Simulation summary

Calculations on an O atom (bonded to 3 Ga; 2.50 Å from the defect) at an O vacancy holding one H (charge +1; as H on metal; the missing O was bonded to 2 Ga and 1 Zn; nearest metals Ga at 1.7 Å, Zn at 2.2 Å, Ga at 2.2 Å, Zn at 2.8 Å and Ga at 3.2 Å) in amorphous 2:3:1 indium-gallium-zinc oxide with LAK on r2SCAN geometries (remark: such values missed their lab check; a learned potential made the glass; includes a lasting rearrangement of the glass) yield a ¹⁷O quadrupolar coupling constant C_Q of 5.91 MHz. Calculations on the complex formed by Al-site Ca and Al-site Zr in α-aluminum oxide (charge +2, spin 1, about C1 symmetry, nucleus: O with 4 Al at 1.87 to 2.19 Å and 1 O at 2.14 Å, with the most spin, mean of 2 alike) with r2SCAN on HSE06 geometries yield a ¹⁷O NQCC of -7.39 MHz and an integrated spin magnetization in the atom's Voronoi volume of 0.447 electrons.